[r2SCAN] In₄Ga₂N₃As₃ (P3m1, trigonal): unit cell dimension a = 3.791 Å, c lattice constant = 19.16 Å
[r2SCAN+D3(BJ)] 1T-niobium(IV) selenide: unit cell dimension a = 3.483 Å, c lattice constant = 6.248 Å [lab value: a = 3.53, c = 6.29 Å (CdI2 type, listed with 1050 C)]
[r2SCAN] KNa₂AsI₆ (R3, rhombohedral), As-site Zn (Zn_{As}), 1 out of 4: unit cell dimension a = 7.953 Å, c lattice constant = 21.78 Å, average distance from the impurity site to the 6 nearest atoms = 2.863 Å, volume change per atom = -0.460 %
[r2SCAN] Ta₂RuPt (I4/mmm, tetragonal), Ru-site Co (Co_{Ru}), 1 out of 8: unit cell dimension a = 4.052 Å, c lattice constant = 7.710 Å, average distance from the impurity site to the 12 nearest atoms = 2.794 Å, volume change per atom = -0.654 %
[r2SCAN] Ag₂Cu₃ (P4/nmm, tetragonal): unit cell dimension a = 2.886 Å, c lattice constant = 16.56 Å, ρ_calc = 9.785 g/cm³, average nearest-neighbour interatomic distance = 2.589 Å, minimum nearest-neighbour distance = 2.457 Å
[r2SCAN] Ru3RhAl4 (P4/mmm), Cd substituting for Al (next to 4 Rh and 4 Ru), 1 in 16: unit cell dimension a = 2.993 Å, c lattice constant = 12.01 Å, average distance from the impurity site to the 8 nearest atoms = 2.666 Å, volume change per atom = 1.534 %
[r2SCAN] La2Ag4InGa3 (P-4m2): unit cell dimension a = 4.476 Å, c lattice constant = 10.96 Å
[r2SCAN] Hf₄NbCN₄ (R3m, rhombohedral): unit cell dimension a = 3.203 Å, c lattice constant = 39.12 Å
[r2SCAN] Rh4Al (I4/m): unit cell dimension a = 5.980 Å, c lattice constant = 3.827 Å, ρ_calc = 10.64 g/cm³, average nearest-neighbour interatomic distance = 2.654 Å, minimum nearest-neighbour distance = 2.654 Å
[HSE06] K2NiF4-type calcium orthosilicate, Si-site Pd (Pd_{Si}), 1 out of 5: unit cell dimension a = 3.624 Å, c lattice constant = 11.66 Å, average distance from the impurity site to the 6 nearest atoms = 1.933 Å, volume change per atom = 3.521 %
[r2SCAN] filled skutterudite SrPt₄Ge₁₂, Ge-site Si (Si_{Ge}), 4.17% Si doping: unit cell dimension a = 8.671 Å, average distance from the impurity site to the 4 nearest atoms = 2.455 Å, volume change per atom = -0.390 %
[r2SCAN] wurtzite CdO (P63mc): unit cell dimension a = 3.652 Å, c lattice constant = 5.627 Å, ρ_calc = 6.562 g/cm³, average nearest-neighbour interatomic distance = 2.190 Å, Cd–neighbour distance averaged over the 4 closest atoms = 2.198 Å [lab value: CdO (cubic, Fm-3m): density = 8150 kg/m³ (298 K)]